unsupported 4-cation-layer slab model of the rutile (P42/mnm) GeO$_{2}$ (110) surface, 2×1 cell, with 1 NH3 taken up on each face per 36 Å² cell by r2SCAN on r2SCAN+rVV10 geometries (remark: not checked against measurements) => E$_{surf}$ (mean of both faces, relative to the crystal and free NH3 at 0 K) 0.46 J/m2, total energy minus the energies of bulk rutile (P42/mnm) and isolated NH$_{3}$ at 0 K 128.0 meV per cation, adsorption energy per NH$_{3}$ relative to the bare film (negative if favorable) -1.562 eV